rhombohedral Pt3NiCaO8 (R-3m), neutral O monovacancy (next to 1 Ni and 2 Pt), 26-atom simulation cell | r2SCAN | net spin moment of the cell: 4 μB | largest spin moment on one atom: 1.699 μB
gamma-indium(II) selenide (R3m), atomically thin sheet, 2L | r2SCAN+D3(BJ) | electron effective mass: 0.17 electron masses
M'-type yttrium orthotantalate, Ru-for-Ta substitution, 1 out of 4 | GAM | net spin moment of the cell: 3 μB | largest spin moment on one atom: 1.987 μB
tetragonal Al2NiRu (P4/mmm) | r2SCAN | density of states within about 0.4 eV of the Fermi level: 0.249 states/eV per atom